Simulation summary

## ZnSbI (Cmcm, No. 63)
PET-OMAD-S+D3(BJ) (machine-learned potential) results
heat of formation: -0.38 eV/atom

## InGaAl2NP3 (Cm, No. 8)
GGA-PBEsol results
heat of formation: -0.30 eV/atom

## ordered PdTe0.5SeS0.5 (P2_1, No. 4)
rev-vdW-DF2 results
remark: doubtful: it includes the strain energy of another functional's geometry
heat of formation: -0.22 eV/atom

## BiSb7P6Se2 (Cm, No. 8)
r²SCAN results
remark: doubtful: it relaxed to a cell whose proportions differ from the given one's by over 8%
heat of formation: 0.09 eV/atom